Computed values

Calculations on one impact of a neutral 25 eV Kr atom on (100)-oriented silicon with 13.5 × 10¹⁴ fluorine atoms/cm² added to its bare p(2×2) asymmetric-dimer surface (0° incidence, line of flight 0.72 Å from F located 1.0 Å above the top and 1.81 Å from Si located 0.2 Å under the top, surface temperature 0 K) with r2SCAN molecular dynamics (remark: not checked against measurements; the total energy wasn't well conserved; one trajectory, not a mean) yield a kinetic energy Ek of Kr after scattering from the surface of 2.11 eV and a kinetic energy of reflected krypton normalised to its impact energy (E/E0) of 8.4 %.